First-principles data

hexagonal WCrP2Cl2 (P-6m2, No. 187) by DFT-LDA (remark: doubtful: it includes the strain energy of another functional's geometry) -> energy of formation -0.1 eV/atom